First-principles data

## Cr2RhB2 (Immm)
r2SCAN meta-GGA results
maximum spin moment within an atomic sphere: 2.35 μ_B